Calculated properties

| Crystal | Case | Method | Remark | Shortest axis of the pseudocubic unit cell [angstrom] | Intermediate pseudo-cubic cell parameter [angstrom] | Largest of the three pseudocubic cell lengths [angstrom] |
|---|---|---|---|---|---|---|
| polar orthorhombic ZrO2 (space group 29) with cation-site Ca at 3.12% and compensating O vacancies on 1.56% of the O sublattice | clamped to the polar phase's (001) plane at +3% biaxial strain, in its own lowest orientation, one quasi-random Zr31CaO63 cell | DFT-PBEsol | not checked against measurements | 4.962 | 5.206 | 5.417 |